compound, system, functional, remark, result
monolayer α-In₂Se₃ (tetrahedral side down) atop monolayer α-In₂Se₃ (tetrahedral side up) in the AcBbA BcCaB arrangement, "under 4 GPa of vertical compressive stress, atomic planes lettered upward, capitals mark anions", HSE06 on r²SCAN+rVV10 geometries, "not checked against measurements; a layer's own planes slip at some shifts, so it may keep its form only by symmetry", computed E_gap 1.30 eV
a Si dangling bond (backed by two Si and one O) near the interface of HfO2/SiO2 on Si(001), "0.6 Å into the Si from interface 1, the upper (001) face of Si against SiO2, total charge 0, reaction: Si• + H2O → Si-OH + H", HSE06, "one path at one site in one model; the released atom ends up bonded, not free; an end point may not be fully relaxed; not checked against measurements", relative energy of the transition state (zero: separated neutral dangling bond and H₂O gas molecule) 0.62 eV
"m-Hf₀.₅Zr₀.₅O₂ (-111) slab in vacuum (P21/c, 5 cation layers)", "alternating Hf and Zr planes, 2 O per surface per 44 Å² cell replaced by 2 F each", LDA on r²SCAN+rVV10 geometries, not checked against measurements, "surface formation energy (mean of both faces, relative to the crystal and free HF and H2O at 0 K) -0.24 J/m2; energy above the monoclinic bulk (space group P21/c), with HF and H₂O referenced to the free molecules at 0 K -64.9 meV per cation; energy of the exchange reaction between the bare film and HF, evolving H₂O, per O replaced by 2 F (negative if exothermic) -2.166 eV; absolute value of the vacuum-level discontinuity across the film 0.79 eV"
otherwise H-passivated 4H-SiC(000-1), "reaction SiCl2(g) → SiCl2* (addition to dangling bonds; the Si atom bridges the two sites) at two neighbouring top atoms (bare C and bare C), 0.98 nm² supercell", r²SCAN+rVV10, not checked against measurements, ΔE_rxn from the separated reactants to the product -4.05 eV